Calculated properties

At the GGA-PBEsol level, BaHfB2O6 (space group R-3c) shows a magnetic moment of 0.00 Bohr magnetons per atom.

At the r2SCAN+rVV10 level, Ga5CuTe8 (space group P-42m) shows a magnetic moment of 0.00 Bohr magnetons per atom.